formula, symmetry, system, theory, surface formation energy [J/m²]
Ba4Zr3TiO12, I4mm, (100) surface, r2SCAN meta-GGA, 1.14
CaPr2YZn2, P21/m, (10-1) surface, r2SCAN meta-GGA, 0.90
Fe2Co, I4/mmm, (101) surface, r2SCAN meta-GGA, 2.87
MgAl4Te7, C2, (100) surface, r2SCAN meta-GGA, 0.39